DFT results

When an isolated sheet of MoSeTe (uniaxial strain εxx = +3%, x ∥ shortest lattice vector) is calculated with DFT-PBEsol, the energy relative to the unstrained cell is 8.205 meV/atom and the uniaxial stress, positive in tension is 2.605 N/m.

When TiSi5C6 [P3m1] (+1% uniaxial strain along [11-20]) is calculated with DFT-PBEsol, the energy relative to the unstrained cell is 1.234 meV/atom and the uniaxial stress, positive in tension is 3.869 GPa.

When α-quartz silica (+2% uniaxial deformation along [0001], cell otherwise fixed) is calculated with BKS (force field), the energy relative to the unstrained cell is 1.640 meV/atom and the uniaxial stress, positive in tension is 2.021 GPa.

When rhombohedral bismuth ruthenium oxide (BiRuO3) [No. 161] (+3% (0001) biaxial strain) is calculated with MACE-MPA-0 (machine-learned potential), the energy relative to the unstrained cell is 15.13 meV/atom and the mean in-plane stress, positive in tension is 6.375 GPa.

We ran DFT-PBE on orthorhombic Pt2GeSi [No. 31] (+1% (010) biaxial strain) (remark: doubtful: it includes the strain energy of another functional's geometry) and found that its energy relative to the unstrained cell is -2.662 meV/atom.

We ran PET-MAD-S 1.6 (machine-learned potential) on monoclinic In2Cu2SSe3 [No. 5] (+1.5% (100) biaxial strain) and found that its energy relative to the unstrained cell is 1.921 meV/atom and its mean in-plane stress, positive in tension is 0.813 GPa.

We ran Stillinger-Weber (force field) on an isolated sheet of tungsten molybdenum selenide (WMoSe4) (uniaxial strain of +3.6% in the sheet plane, transverse to the shortest primitive vector, no Poisson relaxation) and found that its energy relative to the unstrained cell is 14.50 meV/atom and its uniaxial stress, positive in tension is 4.013 N/m.

We ran PET-MAD-S 1.6 (machine-learned potential) on monoclinic hafnium zirconium nitride (HfZr5N6) [No. 12] (+1.5% uniaxial deformation along [001], cell otherwise fixed) and found that its energy relative to the unstrained cell is 3.132 meV/atom and its uniaxial stress, positive in tension is 5.403 GPa.

When trigonal Co-Ag-Cu-Pd compound CoAgCuPd [No. 156] (+2.4% (0001) biaxial strain) is calculated with DFT-PBEsol (remark: doubtful), the energy relative to the unstrained cell is 10.28 meV/atom.

When rhombohedral Sn5Ge6Si3 [No. 160] ((0001) in-plane biaxial strain of -1.5%, no out-of-plane cell relaxation) is calculated with DFT-PBEsol, the energy relative to the unstrained cell is 6.063 meV/atom and the mean in-plane stress, positive in tension is -2.426 GPa.

We ran SevenNet-0 (machine-learned potential) on rhombohedral lithium tantalum niobium oxide (Li2TaNbO6) [No. 146] ((0001) in-plane biaxial strain of +2%, no out-of-plane cell relaxation) and found that its energy relative to the unstrained cell is 5.873 meV/atom and its mean in-plane stress, positive in tension is 4.035 GPa.

When rhombohedral titanium vanadium oxide (TiVO3) [No. 148] (-1% (0001) biaxial strain) is calculated with SevenNet-0 (machine-learned potential) (remark: not the ground state), the energy relative to the unstrained cell is 1.411 meV/atom and the mean in-plane stress, positive in tension is -2.030 GPa.

When monoclinic BST50 [No. 6] (-1.5% uniaxial deformation along [100]) is calculated with DFT-PBE, the energy relative to the unstrained cell is 0.517 meV/atom and the uniaxial stress, positive in tension is -0.826 GPa.

We ran DFT (LDA) on zinc-blende GaSb [F-43m] (+1.6% biaxial strain in the (110) plane) and found that its energy relative to the unstrained cell is 4.630 meV/atom and its mean in-plane stress, positive in tension is 1.744 GPa.

When siderite (iron carbonate) [No. 167] (-1.5% uniaxial deformation along [1-100]) is calculated with PET-OMat-S (machine-learned potential), the energy relative to the unstrained cell is 1.192 meV/atom and the uniaxial stress, positive in tension is -2.354 GPa.

We ran PW91 on rutile tin dioxide [No. 136] (-1.5% (001) biaxial strain) and found that its energy relative to the unstrained cell is 4.362 meV/atom and its mean in-plane stress, positive in tension is -3.747 GPa.